Simulation summary

Crystal & Space group & Case & Functional & Remark & ZFS parameter D (spin-spin only) [MHz] & Magnitude of the zero-field splitting parameter E (spin-spin contribution only) [MHz] \\
\hline
4H-SiC & P63mc & Cl on C's site next to a vacancy of Si, 4H polytype, charge +2, spin 3/2, on the hexagonal site of Si and the quasi-cubic site of C, about Cs symmetry & HSE & such values missed their lab check; a state with opposed spins is lower; the ground state is unsure; not corrected for spin contamination; values under 150 MHz may be the supercell's & 1340 & 8 \\